{"formula": "(110) FeCo surface", "sg": "Pm-3m, cubic", "case": "thickness t = 11.9 Å", "xc": "PBEsol", "net magnetic moment [μB/atom]": 2.22}
{"formula": "CoC2N2S2", "sg": "C2/m, monoclinic", "case": "2D slab, 3-layer", "xc": "rVV10", "net magnetic moment [μB/atom]": 0.14}
{"formula": "VO2", "case": "(100) film, about 11 Å thick, with Se for the outermost O", "xc": "LDA", "net magnetic moment [μB/atom]": 0.27}
{"formula": "(110) TiTaO4 surface", "sg": "I41md, tetragonal", "case": "thickness t = 7.1 Å", "xc": "r²SCAN", "net magnetic moment [μB/atom]": 0.05}